Q: What does optB88-vdW give for Ca<sub>3</sub>Ni<sub>7</sub>Si<sub>2</sub> in R-3m (remark: doubtful: it includes the strain energy of another functional's geometry)?
A: The formation energy from the elements is -0.45 eV/atom.

Task: estimate the r2SCAN result for Rb<sub>2</sub>CdSnCl<sub>6</sub> in R-3.
Answer: hole effective mass m<sub>h</sub>* harmonically averaged over directions 0.757 m0